Simulation summary

Crystal; Space group; Method; Result
MnCoPd3Pt3; #115; PBEsol; "density of states N(E) averaged over approximately EF ± 0.4 eV 1.150 states/eV per atom; spin polarization near the Fermi level -26.79 %; largest single-site spin moment (m_max) 3.721 μB"
GeSiCSn; P3m1; PBE+D3(BJ); density of states N(E) averaged over approximately EF ± 0.4 eV 0.091 states/eV per atom